According to DFT-LDA, a (100) slab of RbLiCl2 in Cmcm (6.1 Å film) has a calculated lowest direct bandgap of 3.999 eV. According to DFT (PBEsol), a (100) slab of Cs2ReFBr5 in I4mm (14.9 Å film) (remark: not the ground state) has a net spin moment of 0.33 μB per atom. According to DFT (PBEsol), the (001) surface of BiGaO3 in Pcca (5.0 Å film) has an electron affinity (EA) of 2.85 eV. According to HSE06 hybrid DFT, a neutral Br vacancy defect in Ca3SbBr3 in Pm-3m (28-atom cell, from the pure elements) (remark: doubtful: it includes the strain energy of another functional's geometry) has a ΔE_f of 4.27 eV. At the MACE-MPA-0 (machine-learned potential) level, rock-salt HfC in Fm-3m shows an atomic volume of 12.6 Å^3/atom. At the HSE06 hybrid DFT level, a (100) slab of Fe5Rh in C2/m (17.2 Å film) shows a N(E) within ~0.2 eV of E_F of 0.372 states/eV per atom, a spin polarization P close to the Fermi level of -44.13 % and a highest spin moment of any atom of 3.401 μ_B. At the sX-LDA level, a (111) slab of Rb2PdF6 in Fm-3m (4.9 Å film) shows a calculated lowest direct bandgap of 5.336 eV. According to HSE06 hybrid DFT, the (100) surface of Zr3Nb2N5 in C2/m (4.6 Å film) (remark: doubtful: it includes the strain energy of another functional's geometry) has a surface energy γ of 2.60 J m⁻². At the r2SCAN meta-GGA level, a neutral Ir antisite on the Mg site in MgNb2Ir3 in P4/mmm (24-atom cell) shows an avg. 1NN radial relaxation around the defect (+ outward, − inward) of -0.029 Å and a maximum atomic displacement in the host lattice of 0.049 Å. According to r2SCAN meta-GGA, the (001) surface of Pd2Al in I4/mmm (14.8 Å film) has an average nearest-neighbor distance of 2.561 Å, a film thickness t from the outermost nuclear positions of 12.96 Å and a min. internuclear distance of 2.542 Å. At the HSE06 hybrid DFT level, a (110) slab of ZrAgZn2 in Fm-3m (4.5 Å film) shows a N(E) within ~0.2 eV of E_F of 0.493 states/eV per atom. According to optPBE-vdW, a slab cut parallel to the (100) plane of BaNiO2 (about 14 Å thick, with Se for the outermost O) has a N(E) within ~0.2 eV of E_F of 0.280 states/eV per atom, a spin polarization P close to the Fermi level of 13.22 % and a highest spin moment of any atom of 0.173 μ_B. At the DFT (PBEsol) level, MnFe5GeGa in Amm2 shows an average distance d_avg from Fe to the 12 nearest atoms of 2.524 Å. At the DFT (PBEsol) level, a (0001) film of RuIr2Co2 (about 10 Å thick (on the ordered crystal's own axes), with Rh for the outermost Ir) shows a spin polarization P close to the Fermi level of -23.50 % and a highest spin moment of any atom of 1.645 μ_B. At the HSE06 hybrid DFT level, the (101) surface of Ti6C2N in P42/mnm (8.7 Å film) shows a calculated bandgap energy of 0.00 eV. According to r2SCAN+SOC, Nb substituting for Hf (6-fold site) in Hf2Ir in Fd-3m (1 in 16) (remark: doubtful: it includes the strain energy of another functional's geometry) has a substitution energy of 0.66 eV. At the PBEsol+DMFT level, a substitutional Mn impurity at the Sc site in ScAl2Si2 in P-3m1 (7.14% Mn) shows a largest screened d-shell local moment in the paramagnetic phase of 3.686 μ_B and a largest instantaneous d-shell magnetic moment of 3.801 μ_B. According to HSE06 hybrid DFT, PbCd2STe2 in P3m1 has a calculated lowest direct bandgap of 2.059 eV. At the HSE12s level, a two-dimensional structure of 16H polytype of cadmium iodide in P63mc (2 layers) shows an ionization potential (IP) of 7.07 eV. According to HSE06 hybrid DFT, Mg2Ag3In in Cmmm has a N(E) within ~0.4 eV of E_F of 0.190 states/eV per atom. At the DFT (PBEsol) level, the (001) surface of CsAlSe2 in C2/c (16.6 Å film) shows an ionization potential (IP) of 5.18 eV. At the r2SCAN meta-GGA level, Ca6AuAg in I4/mmm shows a lattice parameter a of 5.267 Å, a cell length c of 19.06 Å, a theoretical density of 3.425 g/cc, an average nearest-neighbor distance of 3.299 Å and a min. internuclear distance of 3.157 Å. According to DFT-LDA, Ga substituting for Cd in H2CdO2 in Cm (1 in 6) (remark: doubtful: it includes the strain energy of another functional's geometry) has a substitution energy of -0.79 eV. According to r2SCAN meta-GGA, a (11-20) slab of barium hexafluorosilicate in R-3m (14.4 Å film) has a calculated bandgap energy of 8.24 eV. According to HSE06 hybrid DFT, the (11-20) surface of SrInAlGe2 in P3m1 (4.4 Å film) has an electron affinity (EA) of 3.40 eV. According to r2SCAN meta-GGA, a (10-10) slab of ScCoGe in P-62m (16.5 Å film) has a N(E) within ~0.2 eV of E_F of 0.669 states/eV per atom. At the r2SCAN meta-GGA level, a substitutional C impurity at the Si site in pentatitanium trisilicide in P63/mcm (8.33% C) shows a N(E) within ~0.4 eV of E_F of 0.647 states/eV per atom. According to PET-OMat-S+D3(BJ) (machine-learned potential), Hf2S3Se in Pm has an atomic volume of 22.4 Å^3/atom. According to r2SCAN meta-GGA, a substitutional Hg impurity at the Al site in RuAl2 in I4/mmm (1 in 18) has a calculated energy gap between occupied and unoccupied states of 0.000 eV. According to vdW-DF-C09, a slab cut parallel to the (10-10) plane of TiCoGe (about 10 Å thick (on the ordered crystal's own axes), with Ni for the outermost Co) has a N(E) within ~0.2 eV of E_F of 1.022 states/eV per atom. According to DFT-LDA, a two-dimensional structure of Pb2ZnO2Cl2 in C2/m (1 layer) has an ionization potential (IP) of 6.12 eV. At the DFT (PBEsol) level, BaPt4Al6 in P-6m2 shows a N(E) within ~0.4 eV of E_F of 0.372 states/eV per atom.